First-principles data

Task: estimate the r²SCAN result for monoclinic yttrium(III) oxide in C2/m, #12.
Answer: magnetic moment 0.00 μB/atom

Task: estimate the HSE result for Cu2HgSnTe3S in Cm, #8.
Answer: calculated energy gap 0.35 eV

Q: What does r²SCAN+rVV10 give for the (111) surface of CaNbO3 in Pnma?
A: The surface energy per unit area is 1.70 J/m².

Q: What does r²SCAN give for ordered W0.75Mo0.25 in Fm-3m, #225?
A: The density ρ is 16.99 g/cm^3, the energy above the convex hull of competing phases is 2 meV atom⁻¹, the atomization energy per atom is 7.39 eV atom⁻¹ and the DOS(EF) is 0.45 per eV per atom.